Computed values

crystal  space group  case  method  B$_0$ [GPa]
hexagonal Sr$_2$In  P$\bar{6}$2m  -  hybrid DFT (HSE06)  22
rhombohedral CsRb$_2$Ag$_3$As$_2$  R$\bar{3}$m  -  PET-MAD-S 1.6 (machine-learned potential)  23
orthorhombic Li$_3$ClI$_2$  Imm2  -  MACE-MPA-0 (machine-learned potential)  19
UIrSb  F-43m  -  MACE-MPA-0 (machine-learned potential)  142
cubic Cu$_3$IrAl$_8$  Pm$\bar{3}$m  -  DFT (r2SCAN)  113
triclinic C$_4$H$_{24}$Cl$_2$N$_8$NiO$_8$Se$_4$  P$\bar{1}$  -  rVV10  20
Ba2BiPO6  Fm-3m  -  DFT (r2SCAN)  152
tetragonal Ta$_5$Re$_3$  P4/mmm  -  PET-OMat-S (machine-learned potential)  254
Sc4Ag2HgAl  R-3m  on the lattice of Sc4Ag2ZnAl  DFT (PBEsol)  103
hexagonal Bi$_2$CuAgO$_4$  P$\bar{6}$m2  -  DFT (r2SCAN)  104
EuMg5  P6/mmm  -  DFT (PBEsol)  32
hexagonal Zr$_3$Co$_2$In$_3$  P$\bar{6}$2m  -  PET-OMat-S (machine-learned potential)  111